Simulation summary

a-In–Ga–Zn–O with cation ratio In:Ga:Zn = 3:1:2, O atom (bonded to 3 In and 1 Zn; 2.82 Å from the defect) at interstitial H (charge +1; as a hydroxyl; nearest metals Zn at 2.3 Å, Ga at 2.4 Å, Zn at 2.7 Å, In at 2.8 Å and Ga at 2.9 Å) | LAK on r2SCAN geometries (remark: such values missed their lab check; a learned potential made the glass) | quadrupole coupling C_Q of ¹⁷O: 1.27 MHz
a-In–Ga–Zn–O with cation ratio In:Ga:Zn = 1:2:1, O atom (bonded to 3 Ga at 1.80 to 1.91 Å), sample 1, generated by quenching, no defect introduced | LAK on r2SCAN geometries (remark: such values missed their lab check; a learned potential made the glass) | quadrupole coupling C_Q of ¹⁷O: 4.82 MHz
low-density a-InGaZnO₄ (ρ = 4.75 g/cm³), O atom (bonded to 1 In and 2 Zn at 1.80 to 2.12 Å), sample 7, generated by quenching, no defect introduced | HSE06 on r2SCAN geometries (remark: such values missed their lab check; a learned potential made the glass; the sign means little, as η is near 1) | quadrupole coupling C_Q of ¹⁷O: 5.23 MHz
amorphous In-Ga-Zn oxide (In:Ga:Zn = 2:1:3), O atom (bonded to 1 In, 1 Ga and 2 Zn; 3.43 Å from the defect) at interstitial H (charge -1; as a hydroxyl; nearest metals In at 2.5 Å, Zn at 2.7 Å, In at 2.8 Å, In at 2.8 Å and In at 3.1 Å) | LAK on r2SCAN geometries (remark: such values missed their lab check; a learned potential made the glass; it may ionize in a larger cell; metals trap two of the electrons, and in HSE06 such forms are almost never as stable as charge +1; includes a lasting rearrangement of the glass) | quadrupole coupling C_Q of ¹⁷O: -2.49 MHz
amorphous In-Ga-Zn oxide (In:Ga:Zn = 1:3:2), O atom (bonded to 2 In and 1 Ga; 3.93 Å from the defect) at an O vacancy holding one H (charge -1; as H on metal; the missing O was bonded to 1 In and 2 Ga; nearest metals Ga at 1.5 Å, Ga at 1.7 Å, In at 2.7 Å, Zn at 3.1 Å and In at 3.5 Å) | LAK on r2SCAN geometries (remark: such values missed their lab check; a learned potential made the glass; metals trap two of the electrons, and in HSE06 such forms are almost never as stable as charge +1) | quadrupole coupling C_Q of ¹⁷O: 5.17 MHz
amorphous InZnO_x (In/Zn = 2/1), O atom (bonded to 3 In at 2.01 to 2.37 Å), sample 1, generated by quenching, no defect introduced | r2SCAN with semicore states (remark: such values missed their lab check; a learned potential made the glass) | quadrupole coupling C_Q of ¹⁷O: 4.99 MHz
amorphous InGaO_x (In/Ga = 3/1), O atom (bonded to 2 In and 2 Ga; 3.92 Å from the defect) at interstitial H (charge +1; as a hydroxyl; nearest metals In at 2.4 Å, Ga at 2.6 Å, In at 2.7 Å, In at 2.9 Å and Ga at 3.2 Å) | DFT-r2SCAN (remark: such values missed their lab check; a learned potential made the glass) | quadrupole coupling C_Q of ¹⁷O: 3.03 MHz | field-gradient asymmetry η: 0.79
amorphous GaZnO_x (Ga/Zn = 1/1), O atom (bonded to 4 Ga at 1.92 to 2.14 Å), sample 2, generated by quenching, no defect introduced | r2SCAN with semicore states (remark: such values missed their lab check; a learned potential made the glass) | quadrupole coupling C_Q of ¹⁷O: 3.42 MHz
amorphous InZnO_x (In/Zn = 1/2), O atom (bonded to 1 In and 3 Zn; 4.00 Å from the defect) at interstitial H (charge -1; as a hydroxyl; nearest metals Zn at 2.3 Å, Zn at 2.6 Å, Zn at 2.6 Å, Zn at 2.6 Å and Zn at 2.7 Å) | DFT-r2SCAN (remark: such values missed their lab check; a learned potential made the glass; it may ionize in a larger cell; metals trap two of the electrons, and in HSE06 such forms are almost never as stable as charge +1) | quadrupole coupling C_Q of ¹⁷O: -1.51 MHz | field-gradient asymmetry η: 0.70
a-In–Ga–Zn–O with cation ratio In:Ga:Zn = 5:1:6, O atom (bonded to 1 In, 1 Ga and 1 Zn; 3.91 Å from the defect) at an O vacancy (charge 0; the missing O was bonded to 2 In and 1 Ga; nearest metals Ga at 1.5 Å, In at 1.8 Å, Zn at 3.2 Å, In at 3.3 Å and Zn at 3.4 Å) | LAK on r2SCAN geometries (remark: such values missed their lab check; a learned potential made the glass; includes a lasting rearrangement of the glass) | quadrupole coupling C_Q of ¹⁷O: -4.67 MHz
a-In–Ga–Zn–O with cation ratio In:Ga:Zn = 1:3:6, O atom (bonded to 1 Ga and 3 Zn; 3.34 Å from the defect) at interstitial H (charge -1; as a hydroxyl; nearest metals Zn at 2.4 Å, Zn at 2.4 Å, Zn at 2.6 Å, Zn at 2.7 Å and In at 2.7 Å) | LAK on r2SCAN geometries (remark: such values missed their lab check; a learned potential made the glass; it may ionize in a larger cell; metals trap two of the electrons, and in HSE06 such forms are almost never as stable as charge +1) | quadrupole coupling C_Q of ¹⁷O: -1.65 MHz
a-In–Ga–Zn–O with cation ratio In:Ga:Zn = 5:1:3, O atom (bonded to 3 In; 2.99 Å from the defect) at interstitial H (charge -1; as H on metal; nearest metals Zn at 1.7 Å, In at 1.8 Å, Zn at 2.6 Å, Zn at 3.1 Å and Ga at 3.2 Å) | DFT-r2SCAN (remark: such values missed their lab check; a learned potential made the glass; usually not the lowest form at this charge) | quadrupole coupling C_Q of ¹⁷O: 5.02 MHz | field-gradient asymmetry η: 0.73
amorphous GaZnO_x (Ga/Zn = 1/2), O atom (bonded to 4 Zn at 1.91 to 2.07 Å), sample 1, generated by quenching, no defect introduced | r2SCAN with semicore states (remark: such values missed their lab check; a learned potential made the glass) | quadrupole coupling C_Q of ¹⁷O: 2.29 MHz
a-In–Ga–Zn–O with cation ratio In:Ga:Zn = 3:1:1, O atom (bonded to 2 In and 2 Zn; 3.73 Å from the defect) at interstitial H (charge -1; as a hydroxyl; nearest metals In at 2.7 Å, In at 2.8 Å, In at 2.9 Å, Ga at 2.9 Å and Zn at 3.1 Å) | DFT-r2SCAN (remark: such values missed their lab check; a learned potential made the glass; it may ionize in a larger cell; metals trap two of the electrons, and in HSE06 such forms are almost never as stable as charge +1; includes a lasting rearrangement of the glass) | quadrupole coupling C_Q of ¹⁷O: 2.84 MHz | field-gradient asymmetry η: 0.73
glassy In₂O₃, O atom (bonded to 4 In at 2.14 to 2.25 Å), sample 4, generated by quenching, no defect introduced | DFT-r2SCAN (remark: such values missed their lab check; a learned potential made the glass) | quadrupole coupling C_Q of ¹⁷O: 2.60 MHz | field-gradient asymmetry η: 0.41
a-In–Ga–Zn–O with cation ratio In:Ga:Zn = 10:1:1, O atom (bonded to 3 In; 1.95 Å from the defect) at interstitial H (charge +1; as a hydroxyl; nearest metals In at 2.5 Å, In at 2.7 Å, Zn at 2.7 Å, In at 2.9 Å and In at 3.1 Å) | LAK on r2SCAN geometries (remark: such values missed their lab check; a learned potential made the glass) | quadrupole coupling C_Q of ¹⁷O: 2.77 MHz
a-In–Ga–Zn–O with cation ratio In:Ga:Zn = 2:1:1, O atom (bonded to 3 In and 1 Zn; 3.48 Å from the defect) at an O vacancy holding one H (charge -1; as H on metal; the missing O was bonded to 2 In and 1 Ga; nearest metals Ga at 1.5 Å, In at 1.7 Å, In at 2.3 Å, Ga at 3.8 Å and In at 3.9 Å) | LAK on r2SCAN geometries (remark: such values missed their lab check; a learned potential made the glass; metals trap two of the electrons, and in HSE06 such forms are almost never as stable as charge +1) | quadrupole coupling C_Q of ¹⁷O: -1.91 MHz
amorphous InZnO_x (In/Zn = 1/1), O atom (bonded to 3 In and 1 Zn; to 2 In and 1 Zn without the defect; 3.86 Å from the defect) at an O vacancy (charge 0; the missing O was bonded to 2 In and 1 Zn; nearest metals In at 1.7 Å, Zn at 1.7 Å, In at 1.8 Å, Zn at 3.4 Å and Zn at 3.5 Å) | LAK on r2SCAN geometries (remark: such values missed their lab check; a learned potential made the glass) | quadrupole coupling C_Q of ¹⁷O: 3.87 MHz
a-In–Ga–Zn–O with cation ratio In:Ga:Zn = 4:1:1, O atom (bonded to 3 In and 1 Ga; 2.79 Å from the defect) at an O vacancy holding one H (charge +1; as H on metal; the missing O was bonded to 4 In; nearest metals In at 2.0 Å, In at 2.3 Å, In at 2.6 Å, In at 2.6 Å and In at 3.5 Å) | HSE06 on r2SCAN geometries (remark: such values missed their lab check; a learned potential made the glass) | quadrupole coupling C_Q of ¹⁷O: 4.24 MHz
amorphous GaZnO_x (Ga/Zn = 1/5), O atom (bonded to 1 Ga and 3 Zn at 1.91 to 2.05 Å), sample 2, generated by quenching, no defect introduced | DFT-r2SCAN (remark: such values missed their lab check; a learned potential made the glass; the sign means little, as η is near 1) | quadrupole coupling C_Q of ¹⁷O: -3.29 MHz | field-gradient asymmetry η: 0.94
a-In–Ga–Zn–O with cation ratio In:Ga:Zn = 4:2:3, O atom (bonded to 2 In and 1 Zn at 1.95 to 2.06 Å), sample 3, generated by quenching, no defect introduced | HSE06 on r2SCAN geometries (remark: such values missed their lab check; a learned potential made the glass) | quadrupole coupling C_Q of ¹⁷O: 5.50 MHz
amorphous In-Ga-Zn oxide (In:Ga:Zn = 2:3:1), O atom (bonded to 1 In, 1 Ga and 1 Zn at 1.80 to 2.13 Å), defect-free, quenched sample 2 | DFT-r2SCAN (remark: such values missed their lab check; a learned potential made the glass) | quadrupole coupling C_Q of ¹⁷O: 6.09 MHz | field-gradient asymmetry η: 0.20
amorphous GaZnO_x (Ga/Zn = 5/1), O atom (bonded to 3 Ga; 3.42 Å from the defect) (the lower in coupling of 2 such) at an O vacancy holding one H (charge +1; as H on metal; the missing O was bonded to 2 Ga and 1 Zn; nearest metals Ga at 1.9 Å, Ga at 2.0 Å, Ga at 3.2 Å, Ga at 3.3 Å and Zn at 3.5 Å) | LAK on r2SCAN geometries (remark: such values missed their lab check; a learned potential made the glass) | quadrupole coupling C_Q of ¹⁷O: 5.07 MHz
a-In–Ga–Zn–O with cation ratio In:Ga:Zn = 2:2:1, O atom (bonded to 2 Ga and 1 Zn; 2.91 Å from the defect) at interstitial H (charge +1; as a hydroxyl; nearest metals Ga at 2.3 Å, Ga at 2.5 Å, Zn at 2.6 Å, In at 2.7 Å and Zn at 3.2 Å) | DFT-r2SCAN (remark: such values missed their lab check; a learned potential made the glass) | quadrupole coupling C_Q of ¹⁷O: 5.89 MHz | field-gradient asymmetry η: 0.49
a-In–Ga–Zn–O with cation ratio In:Ga:Zn = 1:4:1, O atom (bonded to 1 In and 2 Ga at 1.87 to 2.02 Å), sample 1, generated by quenching, no defect introduced | HSE06 on r2SCAN geometries (remark: such values missed their lab check; a learned potential made the glass) | quadrupole coupling C_Q of ¹⁷O: 7.30 MHz
amorphous Ga2O3, O atom (bonded to 3 Ga; 3.71 Å from the defect) at an O vacancy (charge 0; the missing O was bonded to 3 Ga; nearest metals Ga at 1.3 Å, Ga at 1.7 Å, Ga at 3.0 Å, Ga at 3.2 Å and Ga at 3.3 Å) | HSE06 on r2SCAN geometries (remark: such values missed their lab check; a learned potential made the glass; includes a lasting rearrangement of the glass) | quadrupole coupling C_Q of ¹⁷O: 6.24 MHz
a-In–Ga–Zn–O with cation ratio In:Ga:Zn = 1:1:2, O atom (bonded to 1 In, 1 Ga and 2 Zn; 3.88 Å from the defect) at an O vacancy (charge +2; the missing O was bonded to 2 Ga and 1 Zn; nearest metals Ga at 1.7 Å, Zn at 1.9 Å, Ga at 1.9 Å, Zn at 3.3 Å and In at 3.3 Å) | HSE06 on r2SCAN geometries (remark: such values missed their lab check; a learned potential made the glass; the structure isn't a minimum in HSE06; includes a lasting rearrangement of the glass) | quadrupole coupling C_Q of ¹⁷O: 3.02 MHz
amorphous InGaO_x (In/Ga = 1/5), O atom (bonded to 1 In and 2 Ga; 3.17 Å from the defect) at an O vacancy (charge 0; the missing O was bonded to 3 Ga; nearest metals Ga at 1.5 Å, Ga at 1.8 Å, Ga at 2.1 Å, Ga at 3.2 Å and Ga at 3.5 Å) | HSE06 on r2SCAN geometries (remark: such values missed their lab check; a learned potential made the glass) | quadrupole coupling C_Q of ¹⁷O: 5.37 MHz